[PBEsol+DMFT] (100)-oriented ZnVO3 surface (Pnma), 5.1 Å thick: max. long-lived d moment (PM state) = 0.958 Bohr magnetons, maximum instantaneous local moment of a d shell = 1.566 Bohr magnetons
[DFT (PBEsol)] Fe2Co7Si3 (Immm): volume per atom = 10.6 Å³ per atom
[DFT (PBEsol)] Ca3IrO6 (R-3): formation energy from the elements = -2.18 eV/atom
[PET-OMAD-S (machine-learned potential)] ordered In0.5Al1.5BAs3 (P1), Ga-on-B substitution (Ga_{B}) (site 1 of 2), site fraction 1/8: ΔE_sub = -2.20 eV
[DFT (PBEsol)] (101)-oriented Ti3CoZn2 surface (P4/mmm), 11.5 Å thick (remark: doubtful: two programs disagree under PBEsol): maximum atom-resolved spin moment = 1.045 Bohr magnetons
[r2SCAN meta-GGA] MgScZr (P4/nmm), (100) surface, 8.0 Å film: nearest-neighbor distance averaged over all atoms = 3.072 Å, z_max − z_min of the slab's atomic positions = 6.546 Å, shortest interatomic contact = 2.922 Å
[r2SCAN meta-GGA] (001)-oriented PdIn4 surface (P4/nbm), 11.6 Å thick (remark: doubtful): surface energy = 0.49 J/m2
[optPBE-vdW] InGa4P3NSb (Cm) (remark: doubtful): electronic density of states near the Fermi level (within about 0.4 eV) = 0.045 states/eV per atom
[r2SCAN meta-GGA] TiSn2PtS8 (P2/m), neutral S vacancy (V_{S}) (next to 2 Sn and 1 Ti), 24-atom simulation cell: electronic density of states near the Fermi level (within about 0.4 eV) = 0.132 states/eV per atom
[HSE06 hybrid DFT] Ba2InGaO5 (Ima2): calculated largest Eg near the Fermi energy = 2.993 eV, calculated energy separation between the highest filled and lowest empty states = 2.993 eV
[DFT (PBEsol)] CaV3O8 (C2/m): volume per atom = 13.2 Å³ per atom
[PET-MAD-S 1.6 (machine-learned potential)] Ti3WCu2 (P4/mmm): c44 = 62.08 GPa, Poisson's ratio (Voigt–Reuss–Hill average) = 0.375
[DFT (PBEsol)] BaVS3, (110) film, about 11 Å thick, with O for the outermost S: net magnetic moment μ = 0.10 μB per atom
[SevenNet-l3i5+D3(BJ) (machine-learned potential)] (010)-oriented CaBiO2Cl surface (P2_1/m), 6.1 Å thick: surface energy = 0.74 J/m2
[vdW-DF2] Cd2In2O5 (R3m), (11-20) surface, 7.1 Å film: calculated band gap = 0.56 eV
[WC] (11-20)-oriented Y5N surface (R-3m), 5.2 Å thick: electronic density of states near the Fermi level (within about 0.2 eV) = 1.613 states/eV per atom
[r2SCAN meta-GGA] CdHgZn2Te4 (Pm), Bi substituting for Te (next to 2 Cd, 1 Hg and 1 Zn), 1 in 16: lattice constant a = 7.451 Å, lattice constant b = 4.437 Å, c = 7.725 Å, mean distance between the dopant and its 4 nearest neighbours = 2.773 Å, change in average atomic volume = 0.165 %
[r2SCAN-L] Mg2La (P63/mmc), Pb substituting for Mg (site 1 of 2), 1 in 24 (remark: doubtful: it includes the strain energy of another functional's geometry): ΔE_sub = -0.87 eV
[r2SCAN+SOC] Pd5AuIn3 (P6_3/mcm), neutral Pd vacancy (V_{Pd}) (11-fold site), relative to the pure elements, supercell of 36 atoms (remark: doubtful: it includes the strain energy of another functional's geometry): E_f = 0.55 eV
[N12] Sn2AsTe (P-3m1), P-on-Te substitution (P_{Te}) (site 2 of 2), site fraction 1/9 (remark: doubtful: it includes the strain energy of another functional's geometry): ΔE_sub = 0.69 eV
[DFT (PBEsol)] (100)-oriented Cu5In surface (Cmmm), 7.6 Å thick: surface energy = 1.46 J/m2
[HSE06 hybrid DFT] (110)-oriented AuCu surface (Pm-3m), 6.5 Å thick (remark: doubtful: it includes the strain energy of another functional's geometry): surface energy = 1.04 J/m2
[r2SCAN meta-GGA] Mn2Fe4GeGa (Amm2) (remark: doubtful: it includes the strain energy of another functional's geometry): enthalpy of mixing ΔH_mix from the Amm2 end members Mn6GeGa and Fe6GeGa = 31.39 meV atom⁻¹
[r2SCAN+D3(BJ)] Bi5SbTe8S (Cm): direction-averaged hole mass mh (harmonic mean) = 0.396 m_e, enthalpy of mixing ΔH_mix from the Cm end members Bi5SbTe9 and Bi5SbS9 = 12.24 meV atom⁻¹
[r2SCAN meta-GGA] Ta4Co3IrGe4 (R3m) (remark: doubtful: the average over energy may be far from the value at the Fermi level itself, and can even change the other way): electronic density of states near the Fermi level (within about 0.4 eV) = 0.429 states/eV per atom
[SOGGA] Sr2CaCu2 (P4/mbm): electronic density of states near the Fermi level (within about 0.4 eV) = 0.646 states/eV per atom
[DFT (PBEsol)] Ti2Sn (P6_3/mmc), Be-on-Sn substitution (Be_{Sn}), site fraction 1/12 (remark: doubtful): ΔE_sub = 1.23 eV
[DFT (PBEsol)] Gd2Nb2PO7 (P1), close pair: total spin magnetic moment of the cell = 28 Bohr magnetons, maximum atom-resolved spin moment = 6.882 Bohr magnetons, binding energy Eb of the defect pair (negative for attraction) = -3.511 eV
[r2SCAN meta-GGA] Pd2In3 (P-3m1): lattice constant a = 4.557 Å, c = 5.572 Å, crystal density = 9.235 g/cm3, nearest-neighbor distance averaged over all atoms = 2.757 Å, shortest interatomic contact = 2.756 Å [lab value: a = 4.535, c = 5.512 Å (D5_13)]
[MGGAC] (11-20)-oriented Fe surface (P6/mmm), 3.8 Å thick: net magnetic moment μ = 2.89 μB per atom
[DFT (PBEsol)] ordered InSe0.5S0.5, neutral Se vacancy (V_{Se}) in a sheet, relative to the pure elements, supercell of 32 atoms: E_f = 2.11 eV
[WC] (11-20)-oriented KAsF6 surface (R-3m), 7.5 Å thick: calculated band gap = 4.71 eV